Simulation summary

* gaseous ScCl2(OSiMe3), name: dichloro(trimethylsiloxo)scandium: ωB97M-V without VV10//ωB97X-D3(BJ) μ$_{tot}$ 3.05 D
* gaseous Cu(C2H5)CpI: ωB97X-D3(BJ) (remark: a species has a lower, rearranged form) μ$_{tot}$ 4.28 D
* gaseous Ga(PH2)F2: ωB97X-D3(BJ) μ$_{tot}$ 3.04 D
* gaseous Mo(CH3O)Cp2Cl: ωB97X-D3(BJ) μ$_{tot}$ 6.19 D
* gaseous MgCp(iPr), name: (cyclopentadienyl)(isopropyl)magnesium: ωB97M-V without VV10//ωB97X-D3(BJ) μ$_{tot}$ 0.98 D
* gaseous Fe(C17H29)(P5) (C17H29 has SMILES CC(C)(C)c1cc(C(C)(C)C)[c-](C(C)(C)C)c1), from the crystal with space group P21/c, 4 formula units per primitive cell: rev-vdW-DF2 total dipole moment μ$_{tot}$ 4.51 D, mean distance between bonded iron and phosphorus atoms 2.377 Å, mean distance between bonded iron and carbon atoms 2.096 Å
* gaseous TaBr3F2: ωB97X-D3(BJ) μ$_{tot}$ 0.01 D
* gaseous BMe2(CH2Ph), name: (benzyl)dimethylborane: ωB97M-V without VV10//ωB97X-D3(BJ) μ$_{tot}$ 0.56 D
* gaseous La(C11H21Si2)3 (C11H21Si2 has SMILES C[Si](C)(C)c1cc[c-]([Si](C)(C)C)c1), from the crystal with space group P21/c, 4 formula units per primitive cell, hypothetical packing copied from the Y analogue: rev-vdW-DF2 total dipole moment μ$_{tot}$ 0.05 D, mean distance between bonded lanthanum and carbon atoms 2.849 Å
* gaseous WH(N(CH3)2)Cp2: ωB97X-D3(BJ) μ$_{tot}$ 1.98 D
* gaseous Co(tBu-amd)2, from the crystal with space group Aea2, 2 formula units per primitive cell: rev-vdW-DF2 total dipole moment μ$_{tot}$ 0.01 D, lowest harmonic frequency 11 cm-1
* gaseous Mo(SiH2Br)Br3: ωB97X-D3(BJ) μ$_{tot}$ 1.57 D
* gaseous Mn(C2H12B2N)2 (C2H12B2N has SMILES [BH3-][N+]([BH3-])(C)C), from the crystal with space group I-42d, 4 formula units per primitive cell: rev-vdW-DF2 total dipole moment μ$_{tot}$ 0.02 D, lowest harmonic frequency 39 cm-1, mean distance between bonded manganese and boron atoms 2.372 Å
* gaseous SiHF2SiHI2: ωB97X-D3(BJ) μ$_{tot}$ 0.84 D
* gaseous Ni(CH3NC(CH2)NCH3)(Me-amd), Me-amd: N,N'-dimethylacetamidinate: ωB97X-D3(BJ) μ$_{tot}$ 2.37 D